First-principles data

## non-crystalline In–Ga–Zn oxide with [In]:[Ga]:[Zn] = 2:1:1, Ga atom (bonded to 4 O; 3.76 Å from the defect) at interstitial H (charge -1; as H on metal; nearest metals Zn at 1.6 Å, In at 1.8 Å, In at 3.2 Å, In at 3.4 Å and Ga at 3.5 Å)
HSE06 on r2SCAN geometries results
remark: such values missed their lab check; a learned potential made the glass; usually not the lowest form at this charge; includes a lasting rearrangement of the glass
quadrupole coupling C_Q of ⁷¹Ga: -8.5 MHz

## the gas-phase dissociative electron attachment e⁻ + ZnCpMe → ZnCp + CH3⁻
r2SCAN-D4//ωB97X-D3(BJ) results
remark: not checked against measurements
thermochemical threshold energy at 0 K: 2.98 eV